Simulation summary

When orthorhombic F10 Pb3 Ti1 [Pmmm] is calculated with LDA, the average volume per atom is 12.8 Å³/atom. When PtZnAl [F-43m] is calculated with PBEsol, the theoretical band gap Eg is 0.00 eV. When orthorhombic ordered SrHf0.5Ti0.5O3 [Amm2] is calculated with r²SCAN, the ΔHf is -3.60 eV/atom. We ran r²SCAN on Ga2PSb [P4/mmm] and found that its D(E) averaged from about 0.2 eV below to about 0.2 eV above EF is 0.503 states/eV per atom. When tetragonal ordered CaZr0.5Ti0.5O3 [P4/mmm] is calculated with SevenNet-l3i5 (machine-learned potential), the average volume per atom is 13.2 Å³/atom. We ran MACE-MPA-0 (machine-learned potential) on rhombohedral Co4 Ni1 Si10 [R-3m] (+4.5% shear deformation between [1-100] and [0001]) and found that its strain energy Es is 5.042 meV/atom and its shear stress τ is 2.784 GPa. We ran revTPSS on Hf3ZrC2N2 [Pm] (+1% uniaxial strain along [001]) and found that its D(E) averaged from about 0.2 eV below to about 0.2 eV above EF is 0.247 states/eV per atom. We ran LDA on cubic Fe2 Ni1 [Fm-3m] and found that its D(E) averaged from about 0.2 eV below to about 0.2 eV above EF is 1.193 states/eV per atom, its spin polarization around the Fermi energy is -68.99 % and its largest atomic spin magnetic moment is 2.631 μB. We ran optB88-vdW on tetragonal Cu1 H2 Li1 [P4/mmm] and found that its ΔHf is -0.12 eV/atom. When orthorhombic Ca2 O4 Pb1 [Pbam] is calculated with r²SCAN, the me* is 0.39 m_e. When orthorhombic Hf1 O6 Si2 [C222] is calculated with PBEsol, the average volume per atom is 16.9 Å³/atom. When tetragonal O6 Re1 W1 [P4/mmm] is calculated with PBEsol (remark: doubtful), the ΔHf is -1.92 eV/atom. When monoclinic Ge1 Hf2 N4 [Pm] is calculated with PET-OMAD-S (machine-learned potential), the average volume per atom is 14.7 Å³/atom. When monoclinic Bi8 In1 Li1 Te14 [P2/m] (-3% [010] uniaxial strain) is calculated with PET-OMat-S+D3(BJ) (machine-learned potential), the average volume per atom is 31.9 Å³/atom. When monoclinic Cu1 In1 O1 [C2/m] is calculated with SevenNet-l3i5 (machine-learned potential), the average volume per atom is 17.1 Å³/atom. We ran GW (G0W0@PBE) on AlBN2 [P3m1] (at 8 GPa) and found that its theoretical minimum direct energy gap is 6.935 eV. We ran LAK on tetragonal Ba2 O6 Ta1 Zr1 [P4/mmm] and found that its D(E) averaged from about 0.2 eV below to about 0.2 eV above EF is 0.227 states/eV per atom. When orthorhombic ordered PtGe0.5Si0.5 [Pmn2_1] is calculated with SCAN, the D(E) averaged from about 0.2 eV below to about 0.2 eV above EF is 0.220 states/eV per atom. When trigonal Au3 In1 Pd4 [P-3m1] is calculated with PET-MAD-S 1.6 (machine-learned potential), the ΔHf is 0.10 eV/atom. In the lab, Cu (Fm-3m) shows a C44 of 75 GPa (single crystal, 300 K). When Cu is calculated with PBE, the c44 is 76.72 GPa. We ran HSE06 on orthorhombic Al1 O4 Ta1 [Cmmm] and found that its theoretical minimum direct energy gap is 3.410 eV. We ran LDA on trigonal ordered In0.25Ga0.75Se0.25S0.75 [P3m1] and found that its average volume per atom is 22.5 Å³/atom. We ran PET-OMat-S (machine-learned potential) on rhombohedral ordered PbTe0.5S0.5 [R-3m] (+3% biaxial (0001) strain at constant perpendicular cell length) (remark: without LO-TO splitting) and found that its ω_max(Γ) is 143 cm^-1. We ran PET-OMat-S (machine-learned potential) on FePtPd [P3m1] (remark: not the ground state; without LO-TO splitting) and found that its ω_max(Γ) is 259 cm^-1.